Task: estimate the r2SCAN result for a neutral Al-site vacancy in chalcopyrite silver aluminium sulfide (space group I4̄2d, no. 122) (aluminum chemical potential at its upper limit) (remark: ends as Ag on Al's site beside a vacancy of Ag).
Answer: formation energy E_f 5.9 eV

Task: estimate the r2SCAN result for a neutral Si vacancy in Fe2AlSi (space group P4/mmm) (Si-rich).
Answer: formation energy E_f 1.5 eV

Task: estimate the r2SCAN+rVV10 result for a neutral Al-site vacancy in AlInCu₂Te₄ (space group I4̄2m, no. 121) (aluminum chemical potential at its upper limit) (remark: ends as Cu on Al's site, 4.3 Å from a vacancy of Cu).
Answer: formation energy E_f 1.7 eV

Q: What does r2SCAN give for a neutral C-site vacancy in AlSiCN (space group P3m1, no. 156) (carbon chemical potential at its upper limit)?
A: The formation energy E_f is 5.2 eV.

Task: estimate the r2SCAN result for a neutral Ge-site vacancy in CuHfGe (space group I4/mmm, no. 139) (germanium chemical potential at its upper limit) (remark: ends as Cu on Ge's site, 4.5 Å from a vacancy of Cu).
Answer: formation energy E_f 2.9 eV

Q: What does r2SCAN give for a neutral Al-site vacancy in chalcopyrite copper aluminum disulfide (space group I4̄2d, no. 122) (aluminum chemical potential at its upper limit) (remark: ends as Cu on Al's site beside a vacancy of Cu)?
A: The formation energy E_f is 3.9 eV.

Task: estimate the r2SCAN result for a neutral In-site vacancy in AlInZnO₄ (space group Cmcm, no. 63) (indium chemical potential at its upper limit) (remark: ends as another defect, in which one Al atom has moved into the empty site).
Answer: formation energy E_f 7.9 eV

Q: What does r2SCAN+rVV10 give for a neutral Sr-site vacancy in BiSrS₂F (space group P4/nmm, no. 129) (strontium chemical potential at its upper limit) (remark: ends as another defect, in which one Bi atom has moved into the empty site)?
A: The formation energy E_f is 6.9 eV.

Q: What does r2SCAN give for a neutral Sn-site vacancy in SnAgY (space group P6₃mc, no. 186) (tin chemical potential at its upper limit) (remark: ends as Ag on Sn's site beside a vacancy of Ag)?
A: The formation energy E_f is 2.5 eV.

Task: estimate the r2SCAN result for a neutral Nb vacancy in MgNb2S4 (space group Pnnm) (Nb-rich) (remark: ends as Mg on Nb's site, 4.6 Å from a vacancy of Mg).
Answer: formation energy E_f 3.1 eV

Q: What does r2SCAN give for a neutral B vacancy in Zn4B6O12Se (space group I-43m) (B-rich)?
A: The formation energy E_f is 11.1 eV.

Task: estimate the r2SCAN result for a neutral W-site vacancy in silver ditungstate (Ag₂W₂O₇) (space group P1̄, no. 2) (2i site at (0.23, 0.25, 0.72), W-rich conditions).
Answer: formation energy E_f 11.4 eV

Task: estimate the r2SCAN result for a neutral Nd-site vacancy in NaNdS₂O₈ (space group P1̄, no. 2) (neodymium chemical potential at its upper limit) (remark: ends as Na on Nd's site, 4.7 Å from a vacancy of Na).
Answer: formation energy E_f 15.7 eV

Task: estimate the r2SCAN result for a neutral Ir-site vacancy in Ir₃Sr₅O₁₂ (space group P6̄2m, no. 189) (iridium chemical potential at its upper limit) (remark: ends as Sr on Ir's site, 4.1 Å from a vacancy of Sr).
Answer: formation energy E_f 3.2 eV

Task: estimate the r2SCAN result for a neutral Y vacancy in YMgPd (space group P-62m) (Y-rich) (remark: ends as Mg on Y's site beside a vacancy of Mg).
Answer: formation energy E_f 2.1 eV

Task: estimate the r2SCAN result for a neutral Sc-site vacancy in Cu₂Mg₃Sc₂ (space group Cmmm, no. 65) (scandium chemical potential at its upper limit) (remark: ends as Mg on Sc's site beside a vacancy of Mg).
Answer: formation energy E_f 1.3 eV